{"formula": "ZnVTeO₆", "sg": "C2/c", "xc": "HSE06", "sizes of the largest moments within atomic spheres (V) [μB]": 0.79}
{"formula": "K3Na3ScBr8", "sg": "R-3m", "xc": "HSE06", "sizes of the largest moments within atomic spheres (Sc) [μB]": 0.73}
{"formula": "Sc₂AlCrO₆", "sg": "R3", "xc": "HSE06", "sizes of the largest moments within atomic spheres (Cr) [μB]": 2.43}
{"formula": "Rb₂Rh(CO₃)₂", "sg": "C2/m", "xc": "HSE06", "sizes of the largest moments within atomic spheres (Rh) [μB]": 0.64}
{"formula": "La₂ZnCrO₆", "sg": "P-1", "xc": "HSE06", "sizes of the largest moments within atomic spheres (Cr) [μB]": 1.67}
{"formula": "PbCoPuO₆", "sg": "P-31c", "xc": "HSE06", "sizes of the largest moments within atomic spheres (Pu) [μB]": 1.40, "sizes of the largest moments within atomic spheres (O) [μB]": 0.10}
{"formula": "Rb₂AcOsO₆", "sg": "Fm-3m", "xc": "HSE06", "sizes of the largest moments within atomic spheres (Os) [μB]": 0.44}
{"formula": "LiAl₂Br₈", "sg": "C2/m", "xc": "HSE06", "sizes of the largest moments within atomic spheres (Br) [μB]": 0.17}